First-principles data

## Pca2₁ Hf<sub>0.5</sub>Zr<sub>0.5</sub>O<sub>2</sub> with 12.5% Er on cation sites, compensated by vacancies on 3.12% of O sites, zero stress, single Hf<sub>14</sub>Zr<sub>14</sub>Er<sub>4</sub>O<sub>62</sub> SQS, single domain, axis 1 ∥ long axis, axis 3 ∥ P (fluorite reference)
r²SCAN+rVV10 results
clamped-ion C33: 425 GPa

## Be and Zr co-doped wurtzite AlN (12.5% and 12.5% of cation sites, respectively), zero external stress, random alloy modelled by one Al<sub>36</sub>Be<sub>6</sub>Zr<sub>6</sub>N<sub>48</sub> SQS, no domain walls
r²SCAN+rVV10 results
remark: linear only in small strains
clamped-ion C33: 430 GPa

## Pca2₁ ZrO<sub>2</sub> with 6.25% Sc on cation sites, compensated by vacancies on 1.56% of O sites, (001) layer strained biaxially by -3%, random alloy modelled by a single Zr<sub>30</sub>Sc<sub>2</sub>O<sub>63</sub> SQS, no domain walls, long axis as 1 and polarization direction as 3, fluorite taken as the nonpolar reference
r²SCAN+rVV10 results
clamped-ion C33: 445 GPa

## Pca2₁ ZrO<sub>2</sub> with Sr on 6.25% and Mo on 6.25% of the cation sites, zero stress, single Zr<sub>28</sub>Sr<sub>2</sub>Mo<sub>2</sub>O<sub>64</sub> SQS, single domain, axis 1 ∥ long axis, axis 3 ∥ P (fluorite reference)
r²SCAN+rVV10 results
clamped-ion C33: 418 GPa

## titanium-doped Hf<sub>0.5</sub>Zr<sub>0.5</sub>O<sub>2</sub> in the polar Pca2_1 phase, Ti on 6.25% of cation sites, (001) layer strained biaxially by -3%, random alloy modelled by a single Hf<sub>15</sub>Zr<sub>15</sub>Ti<sub>2</sub>O<sub>64</sub> SQS, no domain walls, long axis as 1 and polarization direction as 3, fluorite taken as the nonpolar reference
r²SCAN+rVV10 results
clamped-ion C33: 457 GPa

## Pca2₁ ZrO<sub>2</sub> with 12.5% Y on cation sites, compensated by vacancies on 3.12% of O sites, (111) layer strained biaxially by +2%, random alloy modelled by a single Zr<sub>28</sub>Y<sub>4</sub>O<sub>62</sub> SQS, no domain walls, long axis as 1 and polarization direction as 3, fluorite taken as the nonpolar reference
r²SCAN+rVV10 results
remark: the polar phase is strongly distorted; a more distorted form of the stress-free polar phase is lower
clamped-ion C33: 402 GPa

## Pca2₁ HfO<sub>2</sub> with 3.12% Sr on cation sites, compensated by vacancies on 1.56% of O sites, (001) layer strained biaxially by -3%, random alloy modelled by a single Hf<sub>31</sub>SrO<sub>63</sub> SQS, no domain walls, long axis as 1 and polarization direction as 3, fluorite taken as the nonpolar reference
r²SCAN+rVV10 results
clamped-ion C33: 465 GPa

## silicon-doped ZrO<sub>2</sub> in the polar Pca2_1 phase, Si on 6.25% of cation sites, (001) layer strained biaxially by -3%, random alloy modelled by a single Zr<sub>30</sub>Si<sub>2</sub>O<sub>64</sub> SQS, no domain walls, long axis as 1 and polarization direction as 3, fluorite taken as the nonpolar reference
r²SCAN+rVV10 results
clamped-ion C33: 426 GPa

## w-Al<sub>0.75</sub>Sc<sub>0.25</sub>N with 6.25% Zr and 2.08% compensating vacancies on the cation sublattice, (0001) monodomain film, in-plane biaxial strain +2%, a single quasi-random Al<sub>32</sub>Sc<sub>12</sub>Zr<sub>3</sub>N<sub>48</sub> configuration
r²SCAN+rVV10 results
clamped-ion C33: 350 GPa

## wz-GaN with a cation-site B concentration of 12.5%, zero external stress, random alloy modelled by one Ga<sub>42</sub>B<sub>6</sub>N<sub>48</sub> SQS, no domain walls
r²SCAN+rVV10 results
clamped-ion C33: 502 GPa

## charge-compensated W-doped polar orthorhombic Hf<sub>0.5</sub>Zr<sub>0.5</sub>O<sub>2</sub> (Pca2_1) with W on 12.5% and vacancies on 6.25% of the cation sites, zero stress, single Zr<sub>14</sub>Hf<sub>12</sub>W<sub>4</sub>O<sub>64</sub> SQS, single domain, axis 1 ∥ long axis, axis 3 ∥ P (fluorite reference)
r²SCAN+rVV10 results
remark: the polar phase is strongly distorted
clamped-ion C33: 426 GPa

## Pca2₁ Hf<sub>0.5</sub>Zr<sub>0.5</sub>O<sub>2</sub> with Al on 12.5% and Nb on 12.5% of the cation sites, zero stress, single Hf<sub>12</sub>Zr<sub>12</sub>Al<sub>4</sub>Nb<sub>4</sub>O<sub>64</sub> SQS, single domain, axis 1 ∥ long axis, axis 3 ∥ P (fluorite reference)
r²SCAN+rVV10 results
clamped-ion C33: 451 GPa

## polar orthorhombic (Pca21) Hf0.5Zr0.5O2 with Ba on 3.12% of the cation sites and compensating vacancies on 1.56% of the O sites, (001) film at -2% biaxial strain, one quasi-random Zr16Hf15BaO63 cell, single domain, axis 1 the long one and 3 along the polarization as counted from fluorite
r²SCAN+rVV10 results
clamped-ion C33: 437 GPa